At the DFT (r2SCAN) level, a C–vacancy defect pair (CSi–VSi) in 4H-silicon carbide (P6₃mc, no. 186) (4H polytype, charge -1, Cs symmetry) (remark: the ground state's spin is unsure) shows a shortest C–C bond length at the defect of 1.575 Å and a total spin magnetic moment of 3 Bohr magnetons.

According to r²SCAN+rVV10, a C atom (bonded to 2 C and N; one of 2 alike) of intact adsorbed benzotriazole on bare NiSi(010), in the setting Pnma, whose b is the shortest axis (coverage 0.89 per nm²) (remark: the thin slab distorts; the surface is metastable, as it has a lower form) has an internuclear distance of the carbon-carbon bond of 1.39 Å, a C-N bond distance of 1.40 Å and a height above the topmost non-hydrogen atom of the adsorbate-free surface of 2.5 Å.

At the RPBE at r²SCAN's lattice level, a C–C defect pair (CO–CO) in monoclinic hafnium oxide (P2₁/c, no. 14) (charge -1, at a 4-fold site of O and a 3-fold site of O, C1 symmetry) shows a d(C–C) at the defect of 1.477 Å.

At the r²SCAN+rVV10 level, a C atom (bonded to 2 C and N) of intact adsorbed aniline on bare NiAl (110) substrate (coverage 1.08 per nm²) shows an internuclear distance of the carbon-carbon bond of 1.39 Å, a C-N bond distance of 1.43 Å and a height above the topmost non-hydrogen atom of the adsorbate-free surface of 2.9 Å.

According to r²SCAN+rVV10, a C atom (bonded to 2 C and N) of intact adsorbed aniline on 0.25 ML O(hcp)/Ru(0001)-(2×2) (coverage 0.99 per nm²) has an internuclear distance of the carbon-carbon bond of 1.39 Å, a C-N bond distance of 1.43 Å and a height above the topmost non-hydrogen atom of the adsorbate-free surface of 1.9 Å.

According to DFT (r2SCAN), a C–C defect pair (CAl–CAl) in corundum (alumina) (charge -4, C1 symmetry) has a d(C–C) at the defect of 1.300 Å and a total spin magnetic moment of 0 Bohr magnetons.

According to r²SCAN+rVV10, a C atom (in a molecule with no bond to the surface; bonded to 2 C and Si) of intact adsorbed SiPh(OMe)3 on amorphous SiO₂ with a surface OH density of 4.1 nm⁻² (coverage 0.69 per nm²) (remark: one small patch, and a learned potential made the glass; the surface is metastable, as it has a lower form) has an internuclear distance of the carbon-carbon bond of 1.40 Å, a C-Si bond distance of 1.83 Å and a height above the topmost non-hydrogen atom of the adsorbate-free surface of -0.1 Å.

At the r²SCAN+rVV10 level, a C atom (bonded to 2 C and Si) of gaseous trimethoxy(phenyl)silane (SiPh(OMe)3) (isolated molecule) shows an internuclear distance of the carbon-carbon bond of 1.40 Å and a C-Si bond distance of 1.85 Å.

According to HSE06 at r²SCAN's lattice, a C–C defect pair (CO–CO) in HZO (Pc, no. 7) (polar orthorhombic phase, Hf and Zr in alternate (001) planes, charge +2, at a 3-fold site of O, C1 symmetry) has a d(C–C) at the defect of 1.245 Å.

According to DFT (r2SCAN), C on N's site next to C on N's site in Si2N2O (Cmc21) (charge +2, C1 symmetry) (remark: the structure may be metastable in r2SCAN) has a d(C–C) at the defect of 1.423 Å and a total spin magnetic moment of 0 Bohr magnetons.

At the r²SCAN+rVV10 level, a C atom (in C4F5; bonded to C and 2 F; one of 2 alike) of reacted hexafluorobutadiene (split into C4F5 (on Ti) and F (on Ti)) on bare TiN (100) substrate (coverage 0.86 per nm²) (remark: other products may be lower) shows an internuclear distance of the carbon-carbon bond of 1.32 Å, a length of the shortest carbon–fluorine bond of 1.33 Å, a d_max(C–F) of 1.36 Å and a height above the topmost non-hydrogen atom of the adsorbate-free surface of 2.9 Å.